The zinc-carbon pair (Zn_Al–C_O) in α-Al2O3 (space group #167) (charge -1, spin 1, about C1 symmetry, nucleus: C with 3 Al at 1.91 to 2.07 Å and 1 Zn at 2.14 Å, part of the defect and with the most spin) was studied in HSE06, where its ¹³C hyperfine tensor eigenvalue with the smallest absolute value equals -45.8 MHz, its principal ¹³C hyperfine coupling constant of intermediate magnitude equals 53.0 MHz, its largest-magnitude principal value of the ¹³C hyperfine tensor equals 60.3 MHz and its core spin-polarisation contribution to the ¹³C Fermi contact term equals -76.5 MHz. Within DD-PBE0 on HSE06 geometries, Zr on Hf's site next to interstitial N in monoclinic HfO2 (space group P21/c) (charge +2, spin 1/2, about C1 symmetry, nucleus: O with 1 N at 1.36 Å and 3 Hf at 2.24 to 2.43 Å, 1.36 Å from the atom with the most spin) is found to have a ¹⁷O isotropic hyperfine coupling constant of -13.5 MHz, a ¹⁷O anisotropic hfi parameter (A∥ − a)/2 of -22.1 MHz, an e²qQ/h for ¹⁷O of -11.9 MHz and an atomic spin population (Voronoi partitioning) of 0.114 electrons. reconstructed NH2-bearing α-cristobalite SiO2(101) carrying 3.7 adsorbed HF per nm² (surface unit cell of 1.63 nm²) was studied in r2SCAN+rVV10 (remark: the surface is metastable, as it has a lower form), where its average Bader atomic charge before the modification, for lifted surface N bonded to 1 of the added H equals -1.60 e and its mean Bader charge after the modification, lifted surface N bonded to 1 H of the added atoms equals -1.12 e. Within r2SCAN ΔSCF, an O atom (neighbours Ga at 1.82 Å (which has 4 O), In at 2.11 Å (6 O), In at 2.30 Å (5 O); 3.31 Å from the defect) at an O vacancy holding one H (charge +1; as H on metal; the missing O was bonded to 4 In; nearest metals In at 2.0 Å, In at 2.0 Å, In at 2.3 Å, In at 3.6 Å and In at 3.6 Å) in amorphous In-Ga-Zn oxide (In:Ga:Zn = 5:1:3) (remark: not checked against measurements; a learned potential made the glass; without the cell's charged background, about 0.2 eV higher per unit of positive charge) is found to have an O 1s BE shift vs. mean O BE of the defect-free film of -0.44 eV. An O atom (bonded to 4 In; 3.20 Å from the defect) at an O vacancy holding two H (charge +2; as one H on metal and a hydroxyl; the missing O was bonded to 4 In; nearest metals In at 2.1 Å, In at 2.1 Å, In at 2.4 Å, In at 2.6 Å and In at 3.5 Å) in a-In2O3 was studied in HSE06 on r2SCAN geometries (remark: such values missed their lab check; a learned potential made the glass), where its C_Q(¹⁷O) equals -2.59 MHz. Within rev-vdW-DF2//r2SCAN+rVV10, the etch reaction GaF3(s) + 3 C2H6(g) → Ga(C2H5)3(g) + 3 HF(g) of bulk solid GaF3 (space group R-3c) (remark: only r2SCAN+rVV10 has a lab check's verdict) is found to have an overall energy of reaction per atom etched of 5.20 eV. A Zn atom (bonded to 5 O at 1.93 to 2.40 Å) in In-Ga-Zn oxide (amorphous, 1:1:4 metal atomic ratio) (pristine, quenched model 5) was studied in r2SCAN with semicore states (remark: such values missed their lab check; a learned potential made the glass; the sign means little, as η is near 1), where its QCC C_Q for Zn-67 equals 22.1 MHz. the reaction Ru(EtCp)2(g) + AlH3(N(CH3)3)(g) → RuAl(s) + 3/2 CH3CCH(g) + 23/4 C2H4(g) + HCN(g) was studied in CCSD(T) with measured sublimation enthalpies and rev-vdW-DF2's formation energy of the solid, where its heat of reaction at 298 K (ΔH) equals 5.44 eV. Within DD-r2SCAN, the vacancy-chlorine pair (V_Si–Cl_C) in 4H-SiC (at the h site of C and the k site of Si, spin moment 1 μB in charge state 0 and 0 μB in charge state -1) (remark: such values missed their lab check) is found to have a Franck–Condon relaxation energy in charge state 0 after a vertical transition from charge state -1 of 0.39 eV, a Huang–Rhys factor for lattice relaxation after the charge-state change -1 → 0, evaluated in charge state 0 of 5.5, an effective harmonic phonon energy of the q = 0 potential energy curve in the 0/-1 configuration coordinate diagram of 63 meV, a Franck–Condon relaxation energy in charge state -1 after a vertical transition from charge state 0 of 0.42 eV, a Huang–Rhys factor for lattice relaxation after the charge-state change 0 → -1, evaluated in charge state -1 of 5.8 and an effective harmonic phonon energy of the q = -1 potential energy curve in the 0/-1 configuration coordinate diagram of 67 meV. Within rev-vdW-DF2, an ordered monolayer of the sulfonic acid C4H10O3S (R-SO3H → RSO3* + ½ H2, R = butyl) on clean Ir(111) (grafting density 4.49 molecules/nm², 2 per simulation cell) (remark: this kind of calculation missed its lab check; such changes were mostly too negative) is found to have a coating-induced work function change of -1.70 eV. Within ωB97X-D3(BJ), the product complex of the gas-phase ligand exchange In(CH3)Cl2 + Al(CH3)3 → In(CH3)2Cl + Al(CH3)2Cl (singlet) is found to have an entropy change from the isolated reactants at 298 K and 1 bar of -176.1 J/(mol K), a r_Cl–Al (extra reactant–reactant bond) of 2.29 angstrom, a Cl-Al Mayer bond order (extra bond between the reactants) of 0.67 and a sum of Hirshfeld charges on the atoms of the first reactant of 0.10 e. Within HISS, a substitutional nitrogen impurity (N_O) in an amorphous oxide of Ga and Zn in the atomic ratio 2:1 (O site, d(O–Ga) = 1.82, 1.95 Å and d(O–Zn) = 1.98 Å in the pristine structure, E_F = E_CBM, chemical potentials from ½N2 and ½O2) (remark: a learned potential made the glass; not checked against measurements, and a related check on crystals missed; one site in one model) is found to have an E_f (q = +1) of 5.98 eV and an E_f (q = -1) of 3.26 eV.